DFT results

Nb3MoN4 (space group P-6m2), +1.5% biaxial strain in the (0001) plane; r2SCAN; cell parameter a: 2.998 Å; lattice parameter c: 11.03 Å; D_calc: 8.327 g/cm3; average nearest-neighbour interatomic distance: 2.206 Å; minimum distance from Mo to its nearest neighbors: 2.188 Å; longest Mo–X distance (X = first-shell neighbor): 2.188 Å